r²SCAN+rVV10 gives monoclinic (P21/c) ZrO2 with Gd on 12.5% of the cation sites, Ce on 6.25% of the cation sites and compensating vacancies on 3.12% of the O sites (stress-free, one quasi-random Zr26Gd4Ce2O62 cell) an effective coordination number of Gd of 6.7, a mean bond length of Gd of 2.313 Å, an effective coordination number of Zr of 6.4, a mean bond length of Zr of 2.137 Å, an effective coordination number of Ce of 6.7 and a mean bond length of Ce of 2.274 Å.